- Ge1 S3 Sn1 (P21/c), two-dimensional crystal, 1 monolayer: DFT-LDA electron affinity 3.7 eV
- Ag1 I2 Tl1 (100) (I4/mcm), 8.2 Å slab: GGA-PBEsol electron affinity 4.3 eV
- Ba1 Mn1 O6 Pt1 (11-20) (P312), 10.2 Å slab: r2SCAN+rVV10 electron affinity 5.7 eV
- Cr1 Cu2 S4 (P-42m), two-dimensional crystal, 2-layer: DFT-LDA electron affinity 5.4 eV
- ordered Si0.5Sn0.5 (11-20) (P63mc), film thickness: 4.2 Å, termination: H: r²SCAN electron affinity 2.6 eV
- PbSn2Se2Te (P3m1), (11-20) surface, 8.6 Å film: HSE electron affinity 3.5 eV
- Ge1 O4 Ti1 (100) (C2/m), 14.0 Å slab: TASK electron affinity 3.6 eV
- AuSn4Sb3 (Pmn21), (010) surface, 8.0 Å film: GGA-PBEsol electron affinity 4.4 eV
- AgGaP2S6 (C2), sheet, 2 layers: TASK electron affinity 3.9 eV
- Al1 Ga1 S3 (Cmc21), two-dimensional crystal, 1 monolayer: PBEsol+D3 electron affinity 3.8 eV
- Cd1 Pb1 Se4 Zn2 (100) (I-4), 9.2 Å slab: r²SCAN electron affinity 3.4 eV
- cubic ruthenium diselenide (001), 6.0 Å slab: AM05 electron affinity 4.1 eV
- Ca1 Mg1 P2 Se6, two-dimensional crystal: GGA-PBEsol electron affinity 4.1 eV
- Au1 I2 Rb3 (100) (I4/mmm), 10.2 Å slab: r2SCAN+D4 electron affinity 1.8 eV
- Cs1 La1 S1 Te1 (11-20) (R3m), 11.2 Å slab: optB88-vdW electron affinity 2.4 eV
- Bi2 Se2 Te1, sulfur-on-selenium substitution (3-fold site) in a sheet, x_S = 12.5%: sX-LDA (remark: doubtful) electron affinity 4.8 eV
- scheelite gadolinium vanadate (001), 8.5 Å slab: GGA-PBEsol electron affinity 4.4 eV
- MgHgS2 (Pmc21), (010) surface, 14.0 Å film: PBEsol+D3 electron affinity 4.9 eV
- CaHfS3 (Pnma), (100) surface, 7.0 Å film: HSE electron affinity 3.6 eV
- Mg2 O3 Zn1 (001) (P4/nmm), 12.7 Å slab: PBEsol+D3(BJ) electron affinity 3.0 eV
- ordered Sn0.8Ge0.2Te (100) (I4), 14.7 Å slab: HSE electron affinity 3.6 eV
- Br6 Rb2 Zr1 (111) (Fm-3m), 18.4 Å slab: DFT-LDA electron affinity 3.8 eV
- Cs2N3Br (P4/mbm), (100) surface, 9.4 Å film: HSE electron affinity 0.9 eV
- CoBr2 (cobalt dibromide) (P-3m1), two-dimensional crystal, 2-layer: mTASK electron affinity 4.2 eV